formula	system	method	remark	ΔEB(Hf 4f7/2) relative to the substrate line [eV]	initial-state component of the Hf 4f7/2 binding energy shift with respect to the substrate line [eV]	final-state term of ΔEB(Hf 4f7/2) relative to the substrate peak [eV]
amorphous HfO2 with 6.7 OH per nm²	surface Hf atom (bonded to 7 O; 2.6 Å below the adsorbate-free surface's top heavy atom) beside intact adsorbed Ta(NMe2)5, coverage 0.84 per nm²	r2SCAN ΔSCF on r2SCAN+rVV10 geometries	its lab check passed, but had no case like this; one small patch, and a learned potential made the glass; a bond of the surface opens; less sure for a transition metal in a compound	0.52	0.41	0.11